{"compound": "CH3CC on Al-terminated Ni2Al3(10-11)", "method": "rev-vdW-DF2", "shortest bond from adsorbate C to surface Al [Å]": 1.94, "longest C-C bond length within the adsorbate [Å]": 1.50, "C-H bond length within the adsorbate [Å]": 1.10}